Simulation summary

At the HISS level, LaLuIr4B4N2 [Cmmm] shows a v_t (polycrystal) of 2.905 km s⁻¹ and a Debye temperature from elastic constants of 420.4 K. At the PET-OMAD-S (machine-learned potential) level, CdZn2MgS3Se [Cm] shows a v_t (polycrystal) of 2.335 km s⁻¹ and a Debye temperature from elastic constants of 278.3 K. According to PBEsol, La2MnO4 [I4/mmm] (remark: not the ground state) has a v_t (polycrystal) of 2.978 km s⁻¹ and a Debye temperature from elastic constants of 408.7 K. According to PBEsol, PdCoMn4Nb6 [I4/mmm] has a v_t (polycrystal) of 2.765 km s⁻¹ and a Debye temperature from elastic constants of 381.4 K. At the MACE-MPA-0 (machine-learned potential) level, VAlGaInAs4 [Pm] shows a v_t (polycrystal) of 2.103 km s⁻¹ and a Debye temperature from elastic constants of 240.3 K. According to HSE06, MoRh2 [Immm] has a v_t (polycrystal) of 3.430 km s⁻¹ and a Debye temperature from elastic constants of 473.0 K. According to PBEsol, AgScSe2 [P2/m] has a v_t (polycrystal) of 1.925 km s⁻¹ and a Debye temperature from elastic constants of 226.8 K. According to PBEsol, ZnMg4S2TeSe2 [Cm] has a v_t (polycrystal) of 2.249 km s⁻¹ and a Debye temperature from elastic constants of 257.2 K.